Calculated properties

We ran r2SCAN on a Ga atom (bonded to 4 O; 3.41 Å from the defect) at an O vacancy holding one H (charge +1; as H on metal; the missing O was bonded to 1 In, 1 Ga and 1 Zn; nearest metals Ga at 2.0 Å, In at 2.1 Å, Zn at 2.7 Å, In at 3.1 Å and Ga at 3.4 Å) in a-InGaZnO4 (cooling rate 270 K/ps) (remark: such values missed their lab check; a learned potential made the glass) and found that its quadrupole coupling C_Q of ⁷¹Ga is -13.1 MHz and its field-gradient asymmetry η is 0.36.